At the DFT-HSE06 level, a random alloy of SnS₀.₂₅Te₀.₇₅ in Pnma shows a gaps to the conduction edge at other points (near k = (0, 0.3, 0.24)) of 1.03 eV, a gaps to the conduction edge at other points (near k = (0, 0.32, 0)) of 1.05 eV and a gaps to the conduction edge at other points (near k = (0, 0.49, 0.12)) of 1.12 eV.